First-principles data

## oxidation in water of the germanium–hydrogen bond of Ge(GeH$_3$)(OH)$_2$-H, a cluster representing germanium, by H$_2$O$_2$, oxidation by a one-step mechanism, 1 mol dm⁻³ etchant, 3 explicit water molecules added
PBE0-D3(BJ)/SMD//B3LYP-D4 results
remark: this method missed its lab check; B3LYP-D4 and ωB97M-V disagree, so the saddle may be misplaced; ωB97M-V's barriers for Ge and SiGe are far above those from measured etch rates
effective activation Gibbs energy at 25 °C (maximum rise above the lowest preceding minimum, reactants included): 126.1 kJ mol⁻¹
decadic logarithm of the Eyring–Polanyi rate per bond in s⁻¹ at 25 °C with etchant at 1 mol dm⁻³: -9.3

## Ga–N bond-breaking reaction of the GaN model cluster Ga(OH)$_2$(H$_2$O)-NHGa(OH)$_2$(H$_2$O) with HO$_2$⁻ (O–O bond retained) in water, extra explicit waters: 3, etchant: 1 M, path: new group binds to the metal first
ωB97M-V/SMD//B3LYP-D4 results
remark: this method missed its lab check; the metal has fewer neighbors than in many solids, so may react far more easily than its film; the metal may hold too few waters; ωB97M-V's barriers on metals are below measured ones; forms with a further bridge, which can be much lower, were left out
effective activation Gibbs energy at 25 °C (maximum rise above the lowest preceding minimum, reactants included): 71.3 kJ mol⁻¹
decadic logarithm of the Eyring–Polanyi rate per bond in s⁻¹ at 25 °C with etchant at 1 mol dm⁻³: 0.3